First-principles data

HSE06 hybrid DFT run on TiNbCN in No. 109, (110)-oriented surface, film thickness 4.6 Å finished: computed Eg = 0.0 eV
HSE06 hybrid DFT run on Sc5PdGa4 in P4/mmm, (101) surface, 13.0 Å film finished: computed Eg = 0.0 eV
HISS run on V (vanadium), (111)-oriented film, thickness ≈ 8 Å, W substituted for the outermost V finished: computed Eg = 0.0 eV
HSE06 hybrid DFT run on KLiCu₂Br₄ in No. 23, (001)-oriented surface, film thickness 4.2 Å finished: computed Eg = 4.2 eV
HISS+SOC run on Zr₄NbPd₃, (110)-oriented film, thickness ≈ 7 Å, Ni substituted for the outermost Pd finished: computed Eg = 0.0 eV
DFT-LDA run on Zr2MoCu in P4/mmm, (110) surface, 7.1 Å film finished: computed Eg = 0.0 eV
DFT (PBEsol) run on ZrAg₅ in No. 123, (110)-oriented surface, film thickness 8.3 Å finished: computed Eg = 0.0 eV
HSEsol run on Nb₂CuCS₂ in No. 156, (11-20)-oriented surface, film thickness 8.3 Å finished: computed Eg = 0.0 eV